## a-SiO2 with a surface OH coverage of 4.1 per nm², WF6 adsorbed on a full inhibitor layer of acetic acid (bound by AcOH + OH* → C2H3O2* + H2O; 3.4 per nm²), supercell area of 1.45 nm²
ωB97M-V//r2SCAN+rVV10 results
remark: not checked against measurements; one patch of a glass that a learned potential made; the slab has a lower form
E_ads of the molecule (negative = bound): -0.43 eV

## bare TiN(100) surface, tetraisopropoxohafnium adsorbed, supercell area of 1.78 nm²
r2SCAN+rVV10 results
remark: not checked against measurements
E_ads of the molecule (negative = bound): -4.10 eV

## clean (111) facet of Cu, H2O adsorbed on a full inhibitor layer of iodoethane (bound by EtI → C2H5* + I*; 2.7 per nm²), supercell area of 1.48 nm²
rev-vdW-DF2//r2SCAN+rVV10 results
remark: r2SCAN+rVV10 missed its lab check on layers' densities and losses
E_ads of the molecule (negative = bound): -0.02 eV

## a-HfO2 with a surface OH coverage of 6.7 per nm², benzotriazole adsorbed, supercell area of 1.19 nm²
r2SCAN+rVV10 results
remark: not checked against measurements; one patch of a glass that a learned potential made
E_ads of the molecule (negative = bound): -1.60 eV

## clean (110) facet of W, bis(cyclopentadienyl)dimethylhafnium adsorbed on a full inhibitor layer of butanal (bound by butanal → C4H7O* + ½ H2; 4.0 per nm²), less one molecule per cell,, supercell area of 1.48 nm²
rev-vdW-DF2//r2SCAN+rVV10 results
remark: not checked against measurements
E_ads of the molecule (negative = bound): -0.76 eV

## a-Si3N4 with 4.3 NH2/nm² and 4.3 NH/nm², tetrakis(dimethylamido)molybdenum adsorbed on a full inhibitor layer of acetic acid (bound by AcOH + NH2* → C2H3O2* + NH3; 4.3 per nm²), supercell area of 1.16 nm²
r2SCAN+rVV10 results
remark: not checked against measurements; one patch of a glass that a learned potential made; the slab has a lower form
E_ads of the molecule (negative = bound): -0.70 eV

## a-Al2O3 with a surface OH coverage of 7.2 per nm², MoO2Cl2 adsorbed on a full inhibitor layer of butyltrihydroxysilane (bound by Si(nBu)(OH)3 + OH* → SiC4H11O3* + H2O; 3.6 per nm²), less one molecule per cell,, supercell area of 1.11 nm²
HSE06-D3(BJ)//r2SCAN+rVV10 results
remark: not checked against measurements; one patch of a glass that a learned potential made; the reference layer relaxed to a lower form; the slab has a lower form
E_ads of the molecule (negative = bound): -1.07 eV

## Si(100)-(2×1), with one H on each dimer atom, BCl3 adsorbed, 1.18 nm² cell
rev-vdW-DF2//r2SCAN+rVV10 results
remark: not checked against measurements
E_ads of the molecule (negative = bound): -0.26 eV

## clean (110) facet of Mo, H2O adsorbed on a full inhibitor layer of ethanol (bound by EtOH → C2H5O* + ½ H2; 5.9 per nm²), supercell area of 1.54 nm²
r2SCAN+rVV10 results
remark: this method missed its lab check on layers' densities and losses; includes a rearrangement of the surface; the reference surface relaxed to a lower form
E_ads of the molecule (negative = bound): -0.60 eV

## clean (0001) facet of Ru, tricarbonyl(1,3-cyclohexadiene)ruthenium adsorbed on a full inhibitor layer of butanethiol (bound by BuSH → C4H9S* + ½ H2; 5.7 per nm²), supercell area of 1.57 nm²
optB88-vdW//r2SCAN+rVV10 results
remark: not checked against measurements
E_ads of the molecule (negative = bound): -0.61 eV

## amorphous WO3 with 4.1 OH per nm² (a model of tungsten's native oxide), H2O adsorbed on a full inhibitor layer of butanethiol (bound by BuSH + OH* → C4H9S* + H2O; 4.1 per nm²), 1.46 nm² cell
optB88-vdW//r2SCAN+rVV10 results
remark: r2SCAN+rVV10 missed its lab check on layers' densities and losses; one patch of a glass that a learned potential made
E_ads of the molecule (negative = bound): -0.55 eV

## clean (001) surface of C54-TiSi2, tricarbonyl(trimethylenemethane)ruthenium adsorbed on a full inhibitor layer of aniline (bound by aniline → C6H6N* + H*; 4.5 per nm²), less one molecule per cell,, supercell area of 1.57 nm²
r2SCAN+rVV10 results
remark: not checked against measurements; the slab has a lower form
E_ads of the molecule (negative = bound): -0.64 eV